Computed values

Q: What does r2SCAN give for the H-O pair (H(i)–O(i)) in α-quartz silicon dioxide (charge 0, C1 symmetry, atom: the defect's H, with 1 O as neighbours)?
A: The H···O distance to the nearest acceptor that the O–H bond points toward is 1.9 angstrom, the O···O separation in the O–H···O contact with the nearest acceptor that the bond faces is 2.84 angstrom and the ∠O–H···O (nearest acceptor faced by O–H) is 160 degrees.

Q: What does PBE0-D3(BJ)//ωB97X-D3(BJ) give for the gas-phase ion-pair formation e⁻ + InF3(NCMe) → InF3⁻ + MeCN⁺ + e⁻ (NCMe: acetonitrile) (remark: not checked against measurements)?
A: The thermodynamic threshold energy at 0 K is 10.40 eV.

Q: What does ωB97X-D3(BJ) give for gaseous BMe2(PH3)⁺ (singlet, cation of: dimethyl(phosphine)boron)?
A: The Hirshfeld atomic charge of B is 0.23 e, the net Hirshfeld charge of each methyl (CH3) ligand is 0.07 e and the sum of Hirshfeld atomic charges over the phosphine ligand is 0.64 e.

Q: What does r²SCAN+rVV10 on rescaled r²SCAN geometries give for N trapped at a vacancy of Si in Ni3Si [Pm-3m] (remark: not checked against measurements)?
A: The log₁₀ c_v for 50% N trapping at 100 °C (c_v in vacancies per host atom) is -17.4, the log₁₀ c_v for 50% N trapping at 400 °C (c_v in vacancies per host atom) is -10.3 and the log₁₀ c_v for 50% N trapping at 800 °C (c_v in vacancies per host atom) is -7.1.

Q: What does r2SCAN give for C at the Σ5 (210)[001] symmetric tilt grain boundary of Cu (fcc) (1.17 solute atoms/nm²) (remark: this method missed its lab check)?
A: The E_seg at the most stable site (reference: most stable site in bulk Cu, negative = bound) is -0.82 eV.

Task: estimate the r2SCAN result for the Σ5 (310)[001] symmetrical tilt grain boundary of CsCl-type NiAl with interstitial oxygen (3.86 solute atoms/nm²) (remark: the solute changed the boundary's structure).
Answer: closest O-Al approach 1.79 angstrom, Bader charge q_B of the O impurity -1.79 e and dilation normal to the GB plane relative to the clean GB 0.22 angstrom

Task: estimate the PBE0-D3(BJ)/SMD//B3LYP-D4 with no outer waters result for the aqueous half-reaction [WO4]²⁻ + 2 H2O + H⁺ + e⁻ ⇌ [WO(OH)5]²⁻ (remark: the same calculation in ωB97M-V/SMD missed its lab check; the method's mean absolute error on like measurements is 0.38 V).
Answer: E° vs SHE -1.33 V

Task: estimate the r²SCAN+rVV10 result for the ligand transfer F* + Si(CH3)4 → CH3* + SiF(CH3)3, which hands CH3 to a top Zr atom (originally bonded to 5 F and 3 O) on fluorinated m-ZrO2(-111) with 18.0 F/nm² (surface area of 1.33 nm² per cell) (remark: not checked against measurements; other bonds change too; the product has a lower form; the starting site has a lower form; the surface is metastable, as it has a lower form).
Answer: E_rxn, isolated reactants to isolated products 1.39 eV and desorption energy of the product molecule 1.20 eV

Task: estimate the rev-vdW-DF2//r²SCAN+rVV10 result for HF adsorbed on Si0.5Ge0.5(100)-(2×1), with one Cl on each dimer atom (coverage 0.82 per nm², intact) (remark: not checked against measurements; one random arrangement of the alloy).
Answer: E_ad (negative values indicate attraction to the surface) -0.32 eV

Q: What does ωB97M-V/SMD//B3LYP-D4 with no outer waters give for aqueous [Ag(C5H7O2)(H2O)] (linear, singlet, ligand bound by 1 C; ligand, in any protonation state: acetylacetonate)?
A: The Wiberg bond index (WBI) for Ag–C(ligand) is 0.27 and the Wiberg bond order between Ag and coordinated water is 0.17.

Q: What does PBEsol ΔSCF on r²SCAN+rVV10 geometries give for a surface Ru atom (bonded to H and 9 Ru, and to Si of the adsorbate; 1.2 Å below the adsorbate-free surface's top heavy atom) beside reacted SiH4 (split into SiH2 (on Ru) and 2 × H (on Ru)) on Ru(0001)-(2×2) with 0.25 ML of O in hcp sites (adsorption density 0.99 nm⁻²) (remark: its lab check passed, but had no case like this; other products may be lower)?
A: The Fermi-referenced Ru 3d5/2 XPS binding energy calibrated to a single measured peak is 279.70 eV and the Ru 3d5/2 relative binding energy (substrate line set to zero) is -0.29 eV.

Task: estimate the TASK on r²SCAN geometries result for Si3Ge (P-4m2) containing 1.5×10²¹ Ga atoms/cm³ in place of 12.5% of the Ge atoms (atomically ordered alloy, neutral dopants on a regular lattice, r2SCAN cell of the dopant-free crystal, SOC off) (remark: not checked against measurements).
Answer: change in VBM energy due to doping, with the host atom cores as reference 0.211 eV, unfolded weight at the valence band edge E_v 95 %, Ga contribution to the valence band maximum 7.2 %, E_C(doped) − E_C(undoped) with the host cores aligned 0.139 eV, unfolded weight at the conduction band edge E_c 96 % and Ga character of the CBM 3.8 %

Task: estimate the HSE06 on r²SCAN+rVV10 geometries result for polar orthorhombic (Pca21) Hf0.5Zr0.5O2 ((111) layer under equibiaxial strain of +2%, one Hf16Zr16O64 special quasi-random cell, domain-wall-free polarization reversal through the tetragonal phase).
Answer: calculated bandgap (at the transition state) 5.9 eV

Q: What does ωB97X-D3(BJ) give for a ligand-exchange intermediate for TiBr4(g) + AlI3(g) → TiBr3I(g) + AlBrI2(g) (total spin 0, having both the existing and the new bonds)?
A: The entropy change from the isolated reactants at 298 K and 1 bar is -163.2 J/(mol K) and the net Hirshfeld charge on the first reactant moiety is 0.02 e.

Q: What does RPBE//r²SCAN+rVV10 give for the reaction SiH4(g) → SiH3* + H* (dissociative adsorption; SiH3 goes to the C atom and H to the Si atom) at the two atoms of one dimer (bare Si and bare C) on clean Si(001)-2×1 (2.36 nm² cell) (remark: r2SCAN+rVV10 missed its lab check on barriers)?
A: The barrier height referenced to the adsorbed state is 0.16 eV, the E_TS − E(separated reactants) is 0.29 eV, the energy barrier of the reverse step is 1.81 eV and the E_a,overall (largest energy increase from any state to a later one) is 0.29 eV.

Q: What does ωB97M(2)//PBE0-D3(BJ) give for the gas-phase reaction SnH3(NEtMe) → SnH3 + NEtMe (remark: not checked against measurements)?
A: The BDE_298 is 256.8 kJ/mol.

Task: estimate the HSE06 on r²SCAN+rVV10 geometries result for polar orthorhombic ZrO2 (space group 29) with a cation-site Ti fraction of 6.25% ((001) layer under equibiaxial strain of -3%, one Zr30Ti2O64 special quasi-random cell, domain-wall-free polarization reversal through the tetragonal phase).
Answer: calculated bandgap (at the transition state) 4.7 eV

Q: What does r²SCAN with semicore states give for a Ga atom (bonded to 4 O at 1.81 to 1.88 Å) (the lower in coupling of 2 such) in underdense amorphous InGaZnO4 of density 4.75 g/cm³ (melt-quench model no. 1, without defects) (remark: such values missed their lab check; a learned potential made the glass)?
A: The ⁷¹Ga QCC (C_Q) is -19.1 MHz.

Task: estimate the PBEsol result for Al substituting for Sc at the coincidence interface of Al3Sc(111) with Ti(0001) (one antisite atom per 0.87 nm², matched at 1:4 surface cells, rotated by 0°, Ti strained by -1.6% and -1.6%) (remark: the same calculation in r2SCAN missed its lab check; an idealized interface, with no sites tried inside the Ti; the conductor would break within itself first).
Answer: Rice-Wang change in the work of separation per antisite atom, antisite on the Ti fracture surface (negative if embrittling) 1.43 eV

Task: estimate the HSE06 on r²SCAN geometries result for an In atom (neighbours O at 2.11, 2.12, 2.15 and 2.16 Å; nearest metal Zn at 3.28 Å; 2.1 Å from the defect) with the most spin in its sphere at an O vacancy holding one H (charge 0; as H on metal; the missing O was bonded to 3 In; nearest metals In at 2.0 Å, In at 2.1 Å, In at 2.1 Å, Ga at 3.5 Å and In at 3.8 Å) in amorphous In-Ga-Zn oxide (In:Ga:Zn = 3:1:1) (remark: a learned potential made the glass; it may ionize in a larger cell; this form is never the stable one in HSE06).
Answer: N_s↑ − N_s↓ in the atom's PAW sphere 0.171 electrons, n_p↑ − n_p↓ within the atomic PAW sphere 0.072 electrons and d contribution to the atomic spin moment inside the PAW sphere 0.011 electrons

Task: estimate the r²SCAN+rVV10 result for a slab model of the tetragonal HfO2 (112) surface (P42/nmc, free-standing, 8 cation layers) (4 adsorbed H2O per face per 36 Å² surface unit cell, indices based on a 3.6 × 3.6 × 5.2 Å unit cell) (remark: not checked against measurements; it may have no barrier to the lower form; only metastable).
Answer: mean cation–anion bond length in cation layer 1 (numbered from the surface, average of the two faces) 2.081 angstrom, mean cation–anion bond length in cation layer 2 (numbered from the surface, average of the two faces) 2.118 angstrom, mean cation–anion bond length in cation layer 3 (numbered from the surface, average of the two faces) 2.131 angstrom and mean cation–anion bond length in cation layer 4 (numbered from the surface, average of the two faces) 2.123 angstrom

Task: estimate the RPBE result for Si-site O in Ru2Si [Pnma, no. 62] (remark: not checked against measurements).
Answer: defect formation energy relative to the lowest-energy O site at the Ru-rich limit where a native defect becomes spontaneous 0.48 eV, defect formation energy relative to the lowest-energy O site at the Si-rich limit where a native defect becomes spontaneous 2.02 eV and formation energy relative to the most stable O site, at the midpoint of the chemical potential range 1.13 eV

Q: What does HSE06 give for 6R-CaSi2 [R-3m] (remark: not checked against measurements)?
A: The ballistic conductance per unit area across the (0001) plane is 0.0940 ×10¹⁵ S/m², the ballistic conductance per unit area across the (10-10) plane is 0.166 ×10¹⁵ S/m², the ballistic conductance per unit area across the (11-20) plane is 0.165 ×10¹⁵ S/m², the ballistic conductance per unit area across the (10-11) plane is 0.167 ×10¹⁵ S/m² and the orientation-averaged ballistic conductance per unit area is 0.152 ×10¹⁵ S/m².

Task: estimate the rev-vdW-DF2 result for ClF3 adsorbed on bare TiN(100) (coverage 0.86 per nm², reacted: split into Cl (on Ti) and 3 × F (on Ti), 3 Cl-F bonds opened).
Answer: shortest F-Ti bond length between adsorbate and surface 1.80 angstrom